Task: estimate the HSE06 on r²SCAN geometries result for an O atom (bonded to 3 In at 2.06 to 2.13 Å) in amorphous InGaZnO_x (In/Ga/Zn molar ratio 3/2/1) (defect-free, quenched sample 8) (remark: such values missed their lab check; a learned potential made the glass).
Answer: C_Q(¹⁷O) 4.79 MHz

Q: What does r2SCAN meta-GGA give for an O atom (bonded to 3 In; 1.93 Å from the defect) at interstitial H (charge +1; as a hydroxyl; nearest metals Ga at 2.4 Å, In at 2.6 Å, In at 2.7 Å, In at 2.8 Å and In at 3.1 Å) in amorphous In-Ga oxide (In:Ga = 3:1) (remark: such values missed their lab check; a learned potential made the glass)?
A: The C_Q(¹⁷O) is 3.98 MHz and the asymmetry parameter η of the electric field gradient tensor is 0.71.